Computed values

β-molybdenum disilicide (P6₂22, no. 180), Mn in an interstitial position (Mnᵢ) / DFT-r2SCAN / Mn–Si nearest-neighbour bond length for charge -1 2.07 Å / Mn–Si nearest-neighbour bond length for charge -2 2.05 Å